First-principles data

gamma TiAl | r2SCAN + Boltzmann transport (remark: this method missed its lab check) | electron-phonon resistivity at 673 K along [100] 34.6 uOhm cm | ρ_c(673 K), phonon-limited 61.1 uOhm cm | average electrical resistivity over crystal directions at 673 K, phonon scattering only 40.5 uOhm cm
Si-I, substitutional In, charge 0, spin 1/2, about Cs symmetry, nucleus: Si with 4 Si at 2.34 to 2.36 Å, 6.16 Å from the atom with the most spin | PBEsol on HSE06 geometries (remark: the cell is far too small for this state) | spin density integrated over the atom's Voronoi cell 0.015 electrons
monoclinic (P21/c) HfO2 with Al on 18.8% of the cation sites and compensating vacancies on 4.69% of the O sites, stress-free, one quasi-random Hf26Al6O61 cell | LDA (remark: not checked against measurements; the polar phase is strongly distorted) | E − E_Pca2_1 -82.2 meV per formula unit
low-density a-InGaZnO₄ model with ρ = 5.53 g·cm⁻³, O atom (bonded to 2 In and 1 Zn; 3.77 Å from the defect) at an O vacancy (charge +2; the missing O was bonded to 3 In and 1 Ga; nearest metals Ga at 2.1 Å, In at 2.4 Å, In at 2.4 Å, In at 2.6 Å and In at 3.1 Å) | r2SCAN (remark: not checked against measurements; a learned potential made the glass; without the cell's charged background, about 0.2 eV higher per unit of positive charge; with the core hole its sign may differ) | O 1s XPS binding energy shift (initial-state approximation) referenced to the mean of all O sites in the defect-free film -0.47 eV | initial-state O 1s core-level shift (CLS) from the same atom's binding energy in the pristine structure 0.12 eV
WSi₂ (I4/mmm), B interstitial, B incorporated from B₂H₆ with loss of H₂, at its preferred site coordinated to 4 Si and 4 W | RPBE on rescaled r2SCAN geometries (remark: not checked against measurements) | heat of solution without zero-point correction 2.86 eV | zero-point-corrected dissolution energy (zero-point term from r²SCAN) 2.54 eV
α-quartz SiO₂, substitutional N on the O site, charge 0, C1 symmetry, atom: the defect's N, with 2 Si as neighbours | r2SCAN | maximum eigenvalue of the atom's 3×3 on-site Hessian block (all other atoms frozen) 48.8 eV/Å² | on-site force constant along the intermediate principal axis (all other atoms fixed) 10.4 eV/Å² | on-site IFC (softest axis, other atoms fixed) 5.57 eV/Å²
clean β-Si₃N₄(0001) surface, Br atom (bonded to Si of the surface) of reacted HBr (split into Br (on Si) and H (on N)), coverage 0.67 × 10¹⁴ cm⁻² | r2SCAN ΔSCF on r2SCAN+rVV10 geometries (remark: its lab check passed, but had no case like this; the surface is metastable, as it has a lower form; other products may be lower) | Br 3d5/2 binding energy (referenced to the vacuum level of the adsorbate-free surface, calibrated to one measured line) 75.01 eV
the gas-phase dissociative electron attachment e⁻ + TeOBr → TeBr⁻ + O | PBE0-D3(BJ)//ωB97X-D3(BJ) (remark: not checked against measurements) | 0 K thermochemical threshold energy 1.21 eV
amorphous-phase In₂O₃, O atom (of a hydroxyl; neighbours In at 2.14 Å (which has 6 O), In at 2.17 Å (6 O), In at 2.20 Å (5 O); H at 1.044 Å; 1.04 Å from the defect) at interstitial H (charge +1; as a hydroxyl; nearest metals In at 2.5 Å, In at 2.6 Å, In at 2.7 Å, In at 2.7 Å and In at 2.7 Å), 1 eV broadening applied, energy calibrant: measured ZnO peak | r2SCAN with half a core hole (remark: such values missed their lab check; a learned potential made the glass) | oxygen K-edge XAS onset (0.25 Mb cross-section threshold) 532.85 eV | O K-edge XAS centroid (528–548 eV) 540.37 eV | energy of the 1st of 3 peaks in the oxygen K-edge X-ray absorption spectrum 534.4 eV | O K-edge NEXAFS peak energy (2nd peak out of 3) 538.1 eV | position of the 3rd of 3 oxygen K-edge X-ray absorption peaks 542.2 eV
monoclinic ZrO₂, F interstitial, μ_tot(q = 0) = 1 μB, μ_tot(q = -1) = 0 μB, q = -1 in a metastable atomic configuration | HISS (remark: such values missed their lab check) | Franck–Condon relaxation energy in charge state 0 after a vertical transition from charge state -1 1.72 eV | Huang–Rhys factor in charge state 0, starting from the geometry of charge state -1 48 | effective mode energy in charge state 0, one-dimensional 0/-1 configuration coordinate 32 meV | Franck–Condon relaxation energy in charge state -1 after a vertical transition from charge state 0 1.95 eV | Huang–Rhys factor in charge state -1, starting from the geometry of charge state 0 50 | effective mode energy in charge state -1, one-dimensional 0/-1 configuration coordinate 36 meV
CO₂ on CO-precovered Mo(110) (10.7 CO/nm²), lateral cell area: 1.12 nm² | rev-vdW-DF2 (remark: this method missed its lab check on clean surfaces; it binds differently on the clean surface) | E_ads − E_ads(clean surface), positive if weaker 1.42 eV
amorphous indium gallium oxide with an atomic In:Ga ratio of 1:1, In atom (bonded to 4 O; 3.64 Å from the defect) at an O vacancy holding one H (charge -1; as H on metal; the missing O was bonded to 3 In; nearest metals In at 1.6 Å, In at 2.1 Å, Ga at 3.1 Å, In at 3.5 Å and In at 3.6 Å) | r2SCAN (remark: not checked against measurements; a learned potential made the glass; it may ionize in a larger cell; metals trap two of the electrons, and in HSE06 such forms are almost never as stable as charge +1; without the cell's charged background, about 0.2 eV higher per unit of positive charge; with the core hole its sign may differ) | In 1s XPS binding energy shift (initial-state approximation) referenced to the mean of all In sites in the defect-free film -0.43 eV | initial-state In 1s core-level shift (CLS) from the same atom's binding energy in the pristine structure 0.05 eV
gas-phase dissociative ionization e⁻ + Sn(OtBu)3 → Sn(OtBu)2 + OtBu⁺ (rearranged) + 2 e⁻ | r2SCAN-D4//ωB97X-D3(BJ) (remark: not checked against measurements) | 0 K thermochemical threshold energy 7.44 eV
a-Al₂O₃ slab with 7.2 surface OH per nm², reaction O-H* + MoCl5 → O-MoCl4* + HCl at a full inhibitor layer of CF3C2H4SH (bound by CF3C2H4SH + OH* → C3H4SF3* + H2O; 2.7 per nm²), less one molecule per cell,, slab cell with a surface area of 1.11 nm² | r2SCAN+rVV10 (remark: not checked against measurements; an unconfirmed saddle; one patch of a glass that a learned potential made; the slab has a lower form) | E_TS relative to the separated reactants -0.42 eV | ΔE‡ (from the adsorbed state) 1.53 eV | shift of the transition-state energy by the inhibitor, inhibited less uninhibited surface, each at its best site 0.90 eV
trimethyl(pyrrolidino)silane adsorbed on bare Co(0001), coverage 0.68 per nm², reacted: split into SiC6H14N (on Co) and CH3 (on Co), 1 Si-C bond opened | r2SCAN+rVV10 (remark: this method missed its lab check; other products may be lower) | adsorption energy of the reacted state relative to the gas-phase molecule (negative if exothermic) -1.81 eV
BaNi2P4 (Immm), r2SCAN structure, axes a < b < c | PBEsol | G/A (ballistic) across (001) 0.286 ×10¹⁵ S/m² | G/A (ballistic) across (100) 0.278 ×10¹⁵ S/m² | G/A (ballistic) across (010) 0.392 ×10¹⁵ S/m² | G/A (ballistic) across (110) 0.347 ×10¹⁵ S/m² | G/A (ballistic) across (101) 0.312 ×10¹⁵ S/m² | G/A (ballistic) across (011) 0.391 ×10¹⁵ S/m²
amorphous In-Ga-Zn oxide (In:Ga:Zn = 1:2:1), O atom (bonded to 2 In and 1 Ga; 2.72 Å from the defect) at an O vacancy (charge +2; the missing O was bonded to 1 In and 2 Ga; nearest metals Ga at 2.1 Å, In at 2.4 Å, Ga at 2.5 Å, Ga at 3.2 Å and Ga at 3.4 Å) | r2SCAN (remark: such values missed their lab check; a learned potential made the glass) | ¹⁷O quadrupole coupling C_Q (eQV_zz/h) 5.83 MHz | EFG tensor asymmetry 0.62
4H-SiC (P6₃mc), substitutional Ag on the Si site, Wyckoff 2b site, 4-fold coordinated by C, mean neighbour distance 1.89 Å | HSE06 (remark: less sure for a partly filled d or f shell; the host's gap may be too narrow) | (+/0) defect level above the top of the valence band 0.33 eV | (+/0) defect level below the bottom of the conduction band 2.81 eV | (0/-) defect level above the top of the valence band 1.46 eV | (0/-) defect level below the bottom of the conduction band 1.68 eV | (-/2-) defect level above the top of the valence band 2.07 eV | (-/2-) defect level below the bottom of the conduction band 1.07 eV
O interstitial in amorphous In-Ga-O (In:Ga = 2:1), at a site where it rests at charge 0 as a peroxide ion, with O bonded to Ga at 1.98 Å, In at 2.30 Å, In at 2.32 Å, and O bonded to Ga at 2.13 Å, In at 2.13 Å, Fermi level at the conduction band minimum, against ½O2 | HSE06 (relaxed in HSE06) (remark: a learned potential made the glass; not checked against measurements, and a related check on crystals missed; one site in one model) | E^f (q = 0) 1.19 eV | E^f (q = -1) 0.75 eV | E^f (q = -2) -0.66 eV
gas-phase reaction Hf(CH3)2Cp2 + Si(O)(OSiH3)3 → Hf(CH2)(CH3)Cp2 + Si(OH)(OSiH3)3, second reactant: a molecular model of a non-bridging oxygen, which is an Si-O radical; surface modeled: silica | ωB97M-V//ωB97X-D3(BJ) (remark: not checked against measurements) | heat of reaction ΔH at 298 K -101.7 kJ/mol | reaction Gibbs energy Δ_rG at 100 °C and 1 bar -101.9 kJ/mol | reaction Gibbs energy Δ_rG at 200 °C and 1 bar -102.6 kJ/mol | reaction Gibbs energy Δ_rG at 300 °C and 1 bar -103.4 kJ/mol | reaction Gibbs energy Δ_rG at 400 °C and 1 bar -104.4 kJ/mol
wurtzite AlN doped with Zn on 18.8% of cation sites and charge-compensated by vacancies on 6.25% of the N sites, unstressed, disorder represented by a single Al₃₉Zn₉N₄₅ quasirandom cell | r2SCAN+rVV10 (remark: this method missed its lab check) | high-frequency relative permittivity ε_∞ perpendicular to c 4.55 | ε_∞ parallel to c 4.88
*SiH₂Cl → *SiHCl + *H over Cu(111) | harmonic transition-state theory on rev-vdW-DF2 (remark: this method missed its lab check on barriers) | 200 °C forward rate constant, log10(k/s⁻¹) 10.7 | 300 °C forward rate constant, log10(k/s⁻¹) 11.2 | 400 °C forward rate constant, log10(k/s⁻¹) 11.6 | log10(k_rev/s⁻¹) at 300 °C, per site at unit coverages 11.4
amorphous gallium zinc oxide with an atomic Ga:Zn ratio of 1:1, O atom (neighbours Ga at 1.81 Å (which has 4 O), Ga at 1.85 Å (3 O), Ga at 1.92 Å (5 O); 3.21 Å from the defect) at an O vacancy (charge +1; the missing O was bonded to 2 Ga and 2 Zn; nearest metals Ga at 1.7 Å, Zn at 2.0 Å, Ga at 2.5 Å, Zn at 2.7 Å and Zn at 2.9 Å) | r2SCAN (remark: a learned potential made the glass; this form is never the stable one in HSE06) | s-orbital spin population in the atom's PAW sphere 0.003 electrons | l = 1 projected spin population in the atom's PAW augmentation sphere 0.044 electrons
amorphous In-Ga-Zn oxide (In:Ga:Zn = 1:1:2), In atom (neighbours O at 2.09, 2.16, 2.16, 2.31 and 2.57 Å; nearest metal Ga at 3.18 Å; 2.05 Å from the defect) with the most spin in its sphere at an O vacancy holding one H (charge 0; as H on metal; the missing O was bonded to 1 In, 1 Ga and 2 Zn; nearest metals In at 2.0 Å, In at 2.0 Å, Zn at 2.1 Å, Ga at 2.6 Å and Zn at 3.3 Å) | HSE06 on r2SCAN geometries (remark: a learned potential made the glass; it may ionize in a larger cell; this form is never the stable one in HSE06) | s-orbital spin population in the atom's PAW sphere 0.078 electrons | l = 1 projected spin population in the atom's PAW augmentation sphere 0.041 electrons | spin-up minus spin-down d occupation in the atom's PAW sphere 0.011 electrons